Simulation summary

Ta₃Pt in Pm3̄n by HSE06 hybrid DFT => E_form -0.51 eV/atom
Cu2In2STe3 in C2 by r2SCAN meta-GGA => E_form -0.42 eV/atom
VWO₅ in P4/n by rVV10 => E_form -2.39 eV/atom
Ir₂PdSi₂ in P4/mbm by r2SCAN+rVV10 => E_form -0.57 eV/atom
NaLi2Zr3Rh3Sn3 in Imm2 by WC (remark: doubtful: it includes the strain energy of another functional's geometry) => E_form -0.68 eV/atom
ZrPt2S5Se in Cm by DFT-LDA => E_form -0.89 eV/atom
CaMg₅P₄ in P3̄m1 by DFT (PBEsol) => E_form -0.81 eV/atom
Ba₂Ag₅BiSe₅S in Cm by DFT (PBEsol) => E_form -0.72 eV/atom